Simulation summary

1. Nb2Be (I4/mcm, #140): isotropic Eliashberg theory in PBEsol superconducting temperature by isotropic Eliashberg theory 2.9 K
2. B2 LuMg (Pm-3m): isotropic Eliashberg theory in PBEsol superconducting temperature by isotropic Eliashberg theory 0.1 K
3. ScHf3Ti2C (R3m): isotropic Eliashberg theory in PBEsol superconducting temperature by isotropic Eliashberg theory 0.5 K
4. PdBi (P63/mmc): isotropic Eliashberg theory in PBEsol superconducting temperature by isotropic Eliashberg theory 0.4 K; vs measured: PdBi (α, P21): superconducting temperature 3.7 K (single crystal, tunnel diode oscillator)
5. PtZnGe (F-43m): isotropic Eliashberg theory in PBEsol superconducting temperature by isotropic Eliashberg theory 4.8 K
6. ZrBeB (P-6m2, #187): isotropic Eliashberg theory in PBEsol superconducting temperature by isotropic Eliashberg theory 0.5 K
7. TiBe5 (P6/mmm, #191): isotropic Eliashberg theory in PBEsol superconducting temperature by isotropic Eliashberg theory 0.1 K
8. SrAu5 (P6/mmm, #191): isotropic Eliashberg theory in PBEsol superconducting temperature by isotropic Eliashberg theory 0.0 K